{"formula": "polar orthorhombic (Pca21) Hf0.5Zr0.5O2", "case": "(001) film at +3% biaxial strain, one quasi-random Hf16Zr16O64 cell", "xc": "LDA", "remark": "not checked against measurements", "mean static permittivity (at fixed strain)": 26.3, "static permittivity normal to the film (at fixed strain)": 25.8, "mean optical permittivity": 5.33, "static permittivity along the long axis a (at fixed strain)": 22.2, "static permittivity along b (at fixed strain)": 31.0, "static permittivity along the polar axis c (at fixed strain)": 25.8}
{"formula": "Si(100)-(2×1), with one H on each dimer atom", "case": "etch step (*Si)2(*SiH)SiCl + Cl(g) → Si-Cl-Si, with the radical bridging the two atoms whose bond has parted (Cl• breaking the Si-Si dimer bond), 1.18 nm² cell", "xc": "r2SCAN+rVV10", "remark": "its electronic state is in doubt; without the halogen atom's spin-orbit coupling", "zero-point correction to the reaction energy (from the separated reactants to the product) [eV]": 0.03}
{"formula": "amorphous In-Ga-Zn oxide (In:Ga:Zn = 10:1:1)", "case": "O atom (bonded to 3 In and 1 Zn at 1.91 to 2.22 Å), defect-free, quenched sample 3", "xc": "r2SCAN with semicore states", "remark": "such values missed their lab check; a learned potential made the glass", "quadrupole coupling C_Q of ¹⁷O [MHz]": 1.78}
{"formula": "OH-terminated amorphous WO₃ (4.1 groups/nm², a model for natively oxidized W) compared to OH-terminated amorphous HfO₂ (6.7 groups/nm²)", "case": "initial uptake of tetrakis(dimethylamido)hafnium after the inhibitor bis(dimethylamino)dimethylsilane (100 Pa; a layer with a one-molecule gap in each cell wherever it stays), precursor pressure at the surface 10 Pa", "xc": "transition-state theory on HSE06-D3(BJ)//r2SCAN+rVV10 (no better than guessing on published processes)", "remark": "r2SCAN+rVV10 missed its lab check on sticking probabilities; first steps on ideal surfaces, not a film's selectivity; one patch of a glass that a learned potential made; this approach missed its lab check on selectivity; uptake on HfO2 may be too high; uptake on oxidised W may be too low", "log10 of the uptake rate on oxidised W over that on HfO2 (150 °C)": -7.8, "log10 of the uptake rate on oxidised W over that on HfO2 (250 °C)": -7.9, "log10 of the uptake rate on oxidised W over that on HfO2 (350 °C)": -7.8}
{"formula": "bare m-HfO₂(1̄11) surface", "case": "ligand transfer O* + BF3 → O-BF2* + F*, which hands F to a top Hf atom (originally bonded to 6 O), 1.31 nm² surface cell", "xc": "rev-vdW-DF2//r2SCAN+rVV10", "remark": "not checked against measurements; the ligand ends on another atom", "reaction energy (from the separated reactants to the product, at the best site found) [eV]": -1.92}
{"formula": "P42/nmc-phase Hf₀.₅Zr₀.₅O₂ whose cation sites are 12.5% Gd and whose O sites are 3.12% vacant, the vacancies compensating the dopant", "case": "film constrained in plane to the (001) net of the polar phase, biaxially strained by 0%, own lowest-energy orientation, alloy modeled by one Hf₁₄Zr₁₄Gd₄O₆₂ SQS", "xc": "r²SCAN", "remark": "not checked against measurements; the tetragonal cell is distorted, and is tetragonal only on average; 4f levels left out", "computed band gap (counting any defect levels) [eV]": 4.3}
{"formula": "AlN(101̄0) passivated with one NH₂ group on every outermost Al and one H atom on every outermost N", "case": "band of the wag of NH2 bonded to Al (mixed with the torsion of NH2 bonded to Al; 5 modes per cell) at the reacting site before the step N-H* + MoO2Cl2 → N-MoO2Cl* + HCl, cell area 0.9 nm²", "xc": "r2SCAN+rVV10", "remark": "less sure, as it couples to atoms that were held", "share of the named motion in the band [%]": 65}
{"formula": "gaseous BH(NMe2)2⁺", "case": "doublet, cation of: bis(dimethylamino)borane", "xc": "ωB97X-D3(BJ)", "Hirshfeld charge on the B atom [e]": 0.19, "Hirshfeld charge on the lone H on the central B [e]": -0.03, "least positive Hirshfeld charge on one dimethylamido ligand [e]": 0.40, "most positive Hirshfeld charge on one dimethylamido ligand [e]": 0.44, "Hirshfeld spin population on the B atom": -0.05, "Hirshfeld spin population on the lone H on the central B": 0.00}
{"formula": "initially bare RuAl(110), after adsorbing 8.0 Cl per nm²", "case": "1.00 nm² cell", "xc": "r2SCAN+rVV10", "remark": "from a provisional projection; r2SCAN+rVV10's magnetism here may be an artefact", "mean Cl-Ru ICOHP (added Cl bonded to 1 Al and 2 Ru) [eV]": -1.49, "mean Cl-Ru bond order ICOBI (added Cl bonded to 1 Al and 2 Ru)": 0.24, "mean Cl-Al ICOHP (added Cl bonded to 1 Al and 2 Ru) [eV]": -4.56, "mean Cl-Al bond order ICOBI (added Cl bonded to 1 Al and 2 Ru)": 0.52}
{"formula": "beta-silicon nitride", "case": "Oᵢ defect, defect charge -2, conc. 1E20 cm-3, temp. 300 K, relaxation-time approx., w/o free-carrier scattering", "xc": "PBEsol (partly with r2SCAN force constants) + T-matrix and Boltzmann transport", "remark": "the same calculation in r2SCAN missed its lab check on dopants that give free carriers; the defect's scattering is probably a little low; this method makes the pure crystal's conductivity far too high", "phonon frequency (below which 50% of the heat is carried) [THz]": 3.4, "phonon mean free path (below which 50% of the heat is carried) [nm]": 330}
{"formula": "a-InGaO (In:Ga = 3:1)", "case": "O atom (bonded to 4 In; 3.51 Å from the defect) at interstitial H (charge -1; as a hydroxyl; nearest metals In at 2.6 Å, In at 2.7 Å, In at 2.8 Å, In at 2.9 Å and In at 3.1 Å)", "xc": "r²SCAN", "remark": "such values missed their lab check; a learned potential made the glass; it may ionize in a larger cell; metals trap two of the electrons, and in HSE06 such forms are almost never as stable as charge +1; the sign means little, as η is near 1", "quadrupole coupling C_Q of ¹⁷O [MHz]": -2.09, "field-gradient asymmetry η": 0.97}
{"formula": "amorphous oxide with a metal composition of In:Ga:Zn = 1:1:2", "case": "Zn atom (bonded to 4 O; 2.43 Å from the defect) at interstitial H (charge -1; as a hydroxyl; nearest metals Zn at 2.4 Å, Zn at 2.5 Å, In at 2.7 Å, Zn at 2.8 Å and Zn at 3.3 Å)", "xc": "HSE06 on r2SCAN geometries", "remark": "such values missed their lab check; a learned potential made the glass; metals trap two of the electrons, and in HSE06 such forms are almost never as stable as charge +1; includes a lasting rearrangement of the glass", "quadrupole coupling C_Q of ⁶⁷Zn [MHz]": 18.3}
{"formula": "HCOOH* + Cl* → HCOO* + HCl* on Co(0001)", "xc": "RPBE//rev-vdW-DF2", "remark": "not checked against measurements", "reaction energy (each species adsorbed separately) [eV]": 0.96}
{"formula": "gas-phase dissociative electron attachment e⁻ + W(C2Me2)(CO)4 → W(CO)4⁻ + MeC≡CMe", "case": "C2Me2: 2-butyne", "xc": "PBE0-D3(BJ)//ωB97X-D3(BJ)", "remark": "not checked against measurements", "thermochemical threshold energy at 0 K [eV]": 0.50}
{"formula": "substoichiometric polar Pca2_1 Hf₀.₇₅Zr₀.₂₅O₂ with uncompensated oxygen vacancies occupying 3.12% of the O sublattice", "case": "zero stress, single Hf₂₄Zr₈O₆₂ SQS, single domain, axis 1 ∥ long axis, axis 3 ∥ P (fluorite reference)", "xc": "GGA-PBEsol", "remark": "not checked against measurements", "elastic constant C44 [GPa]": 88, "elastic constant C55 [GPa]": 90, "elastic constant C66 [GPa]": 129}
{"formula": "amorphous oxide with a metal composition of In:Ga:Zn = 4:2:3", "case": "O atom (bonded to 1 In, 2 Ga and 1 Zn; 2.37 Å from the defect) at interstitial H (charge -1; as a hydroxyl; nearest metals Ga at 2.4 Å, Zn at 2.5 Å, Ga at 2.8 Å, Ga at 2.9 Å and In at 3.0 Å)", "xc": "r²SCAN", "remark": "such values missed their lab check; a learned potential made the glass; it may ionize in a larger cell; metals trap two of the electrons, and in HSE06 such forms are almost never as stable as charge +1; includes a lasting rearrangement of the glass", "quadrupole coupling C_Q of ¹⁷O [MHz]": -3.46, "field-gradient asymmetry η": 0.81}
{"formula": "InGaZnO4 (R3m) with Zr on 11.1% of the Ga sites (1.4×10²¹ cm⁻³)", "case": "crystal with Ga and Zn in separate layers, periodic array of neutral dopants, at the undoped r2SCAN lattice, no spin-orbit coupling", "xc": "r²SCAN", "remark": "not checked against measurements", "dopant scattering potential for electrons (rms matrix element times cell volume, between states 0.73 Å⁻¹ apart and 1.51 eV from the band edge) [eV Å³]": 50}
{"formula": "H atom transfer from adsorbed CH₃CH₂CH₂C to the Si-terminated C54-TiSi₂(111) surface, leaving CH₃CH₂CHC*", "xc": "r2SCAN+rVV10//rev-vdW-DF2", "remark": "the same calculation in rev-vdW-DF2 missed its lab check", "activation barrier from the adsorbed reactant [eV]": 0.76}
{"formula": "InAs (F-43m) with Tl on 6.25% of the In sites (1.1×10²¹ cm⁻³)", "case": "periodic array of neutral dopants, at the undoped r2SCAN+rVV10 lattice, no spin-orbit coupling", "xc": "HSE06 on r2SCAN geometries", "remark": "this method missed its lab check", "computed change in the band gap on doping (between the host-like band edges) [eV]": -0.100}
{"formula": "polar orthorhombic (Pca21) ZrO2 with Sc on 6.25% of the cation sites and compensating vacancies on 1.56% of the O sites", "case": "(111) film at 0% biaxial strain, one quasi-random Zr30Sc2O63 cell, single domain, axis 1 the long one and 3 along the polarization as counted from fluorite", "xc": "LDA", "remark": "not checked against measurements", "piezoelectric constant e33 [C/m²]": -1.49, "piezoelectric constant e31 [C/m²]": -0.86, "piezoelectric constant e32 [C/m²]": -1.57, "piezoelectric constant e15 [C/m²]": -0.12, "piezoelectric constant e24 [C/m²]": 0.79}
{"formula": "intergranular diffusion of Cd along the Σ5 (210)[001] symmetrical tilt boundary in fcc Cu", "xc": "RPBE", "remark": "the same calculation in r2SCAN missed its lab check; may depend on the cell's width", "migration barrier of the Cd interstitial or interstitialcy (along [001]) [eV]": 1.10, "migration barrier of the Cd interstitial or interstitialcy (along [1-20]) [eV]": 1.10}
{"formula": "gaseous RhCp(C2Me2)", "case": "name: (2-butyne)(cyclopentadienyl)rhodium", "xc": "PBE0-D3(BJ)//ωB97X-D3(BJ)", "remark": "not checked against measurements", "vertical ionization energy [eV]": 7.49, "adiabatic ionization energy [eV]": 6.86, "vertical electron affinity [eV]": 0.26, "adiabatic electron affinity [eV]": 0.60, "anion vertical detachment energy [eV]": 0.88}
{"formula": "La3Pt2", "sg": "R-3", "case": "r2SCAN structure", "xc": "HSE06 + Boltzmann transport with a constant mean free path", "remark": "the same calculation in r2SCAN missed its lab check; the mean Hall coefficient's sign depends on the scattering that is assumed", "apparent carrier density from the size of the mean Hall coefficient at 295 K [×10²² cm⁻³]": 1.90, "Hall mobility at 295 K per nm of mean free path [cm²/(V s)]": 1.14}
{"formula": "H/Ru(0001) (1 ML, fcc hollow)", "case": "surface Ru atom (bonded to H and 12 Ru; 2.1 Å below the adsorbate-free surface's top heavy atom; one of 3 alike) beside reacted SiI4 (split into I3Si (on Ru) and I (on Ru)), adsorbate coverage of 0.99 per nm²", "xc": "r2SCAN ΔSCF on r2SCAN+rVV10 geometries", "remark": "its lab check passed, but had no case like this; other products may be lower", "core-level Ru 3d5/2 binding energy (from the Fermi level, calibrated to one measured line) [eV]": 280.05, "core-level Ru 3d5/2 binding-energy shift (relative to the substrate's own line) [eV]": 0.06, "initial-state part of the Ru 3d5/2 shift (relative to the substrate's own line) [eV]": 0.09, "final-state (screening) part of the Ru 3d5/2 shift (relative to the substrate's own line) [eV]": -0.03}